NiAl3 [Pmmm]; rev-vdW-DF2; volume 14.1 Å³ per atom
monoclinic LuZrGe4 [Pm]; r2SCAN meta-GGA; volume 19.1 Å³ per atom
Sr2Ag2AsPO8 [Amm2], +1% uniaxial strain along [010]; r2SCAN meta-GGA; volume 14.7 Å³ per atom
GaAl4P5 [I-4], +0.5% biaxial strain in the (110) plane; r2SCAN meta-GGA; volume 20.6 Å³ per atom
orthorhombic NbCuNi6 [Cmmm]; r2SCAN meta-GGA; volume 11.4 Å³ per atom
monoclinic ordered In0.5Al0.5Se [C2/c]; WC; volume 24.9 Å³ per atom
tetragonal Na2MgSnSe4 [I-4], P = 0.5 GPa; AM05; volume 29.0 Å³ per atom
trigonal MgCdSSe [P3m1], P = 2 GPa; MACE-MPA-0 (machine-learned potential); volume 25.7 Å³ per atom